Simulation summary

HF on the Si(100)-(2×1):F surface, one F on every dimer atom, molecular adsorbate, areal density 0.85 nm⁻²; RPA@PBEsol//r2SCAN+rVV10 (remark: not checked against measurements); adsorption energy (negative if bound) -0.27 eV
SiH4/hydroxylated wz-ZnO(0001) with a bridging OH coverage of 5.6 nm⁻², molecular adsorbate, areal density 0.92 nm⁻²; RPA+rSE@PBEsol//r2SCAN+rVV10 (remark: not checked against measurements; the slab has an unscreened polarization field; at best metastable, as a reacted form is lower in r2SCAN+rVV10; a bond of the surface opens); adsorption energy (negative if bound) -0.54 eV